First-principles data

HSE06 gives C1 Si1 (P-4m2, No. 115) (biaxial ε_∥ = -0.5%, (001) plane) a density of states within about 0.2 eV of the Fermi level of 0.166 states/eV per atom.

LDA predicts that BaZrPd2Sb2 (P-3m1) (-1.5% biaxial strain in the (0001) plane) has a density of states within about 0.2 eV of the Fermi level of 0.485 states/eV per atom.

r2SCAN predicts that Hg1 Ta8 (I4/mmm, No. 139) (uniaxial ε_[110] = +2.4%, ε_⊥ = 0) has a density of states within about 0.2 eV of the Fermi level of 0.790 states/eV per atom, an energy relative to the unstrained cell of 9.484 meV/atom and a uniaxial stress, positive in tension of 6.709 GPa.

HSE06 predicts that TaTi (P4/nmm) has a density of states within about 0.2 eV of the Fermi level of 1.331 states/eV per atom and a mean Fermi velocity of 4.522 10⁵ m/s.

r2SCAN predicts that Cu4 Ni1 Pt2 Rh1 (I4/mmm, No. 139) has a density of states within about 0.2 eV of the Fermi level of 1.298 states/eV per atom.

PBEsol gives La2Pd4Pt2In (C2/m) a density of states within about 0.2 eV of the Fermi level of 0.407 states/eV per atom.

PBEsol predicts that S1 Ti1 (P-6m2, No. 187) (under 16 GPa pressure) has a density of states within about 0.2 eV of the Fermi level of 0.152 states/eV per atom and a mean Fermi velocity of 2.396 10⁵ m/s.

LDA predicts that In3 Ir1 Mg1 (Pm-3m, No. 221) has a density of states within about 0.2 eV of the Fermi level of 0.419 states/eV per atom.

LDA predicts that Ni2 Se3 (R-3m, No. 166) has a density of states within about 0.2 eV of the Fermi level of 0.486 states/eV per atom.

PBEsol gives Al1 Co1 Ni1 (P3m1, No. 156) a density of states within about 0.2 eV of the Fermi level of 1.012 states/eV per atom, a spin polarisation near the Fermi level of -49.84 % and a largest spin moment on one atom of 1.720 μB.

SCAN gives B2 TiRu (uniaxial [111] strain of -1.5%) a density of states within about 0.2 eV of the Fermi level of 0.210 states/eV per atom, a mean Fermi velocity of 7.714 10⁵ m/s, an energy relative to the unstrained cell of 3.033 meV/atom and a uniaxial stress, positive in tension of -4.232 GPa.

LDA gives As1 Ru3 (Pm-3n, No. 223) a density of states within about 0.2 eV of the Fermi level of 1.673 states/eV per atom.

vdW-DF-cx gives C2 Hf3 Sc1 Te2 (P3m1, No. 156) a density of states within about 0.2 eV of the Fermi level of 0.312 states/eV per atom.

LDA predicts that Co3 Cu1 In4 (P3m1, No. 156) has a density of states within about 0.2 eV of the Fermi level of 1.203 states/eV per atom, a spin polarisation near the Fermi level of -66.57 % and a largest spin moment on one atom of 1.654 μB.

rMS-RPBEl predicts that Ag1 Ca1 La1 (I4mm, No. 107) (using the CaLaZn cell parameters) has a density of states within about 0.2 eV of the Fermi level of 1.272 states/eV per atom and a mean Fermi velocity of 2.827 10⁵ m/s.

r2SCAN gives La2NiZn3 (Pmm2) a density of states within about 0.2 eV of the Fermi level of 0.796 states/eV per atom.

LDA gives Co1 Mo1 Pt2 (Cmcm, No. 63) a density of states within about 0.2 eV of the Fermi level of 1.079 states/eV per atom, a spin polarisation near the Fermi level of -24.52 % and a largest spin moment on one atom of 0.522 μB.

r2SCAN gives HfTiW2Si4 (Pmmm) a density of states within about 0.2 eV of the Fermi level of 0.496 states/eV per atom.

rSCAN predicts that Hf1 Te1 (P4/nmm, No. 129) (biaxial ε_∥ = +3.6%, (001) plane) has a density of states within about 0.2 eV of the Fermi level of 0.548 states/eV per atom and a mean Fermi velocity of 3.162 10⁵ m/s.

r²SCAN+SOC predicts that Ag4 Fr3 Rb1 (Pmmm, No. 47) has a density of states within about 0.2 eV of the Fermi level of 0.050 states/eV per atom.

AM05 gives Fe1 Hf1 In1 Rh1 (F-43m, No. 216) a density of states within about 0.2 eV of the Fermi level of 0.239 states/eV per atom and a mean Fermi velocity of 2.774 10⁵ m/s.

PBEsol predicts that cubic perovskite SrNbO₃ has a density of states within about 0.2 eV of the Fermi level of 0.238 states/eV per atom.

PBEsol predicts that Ba2NiP2 (I4/mmm) has a density of states within about 0.2 eV of the Fermi level of 0.858 states/eV per atom, a spin polarisation near the Fermi level of -14.40 % and a largest spin moment on one atom of 0.451 μB.

r2SCAN gives RuCoIr6 (P4/mmm) a density of states within about 0.2 eV of the Fermi level of 1.086 states/eV per atom.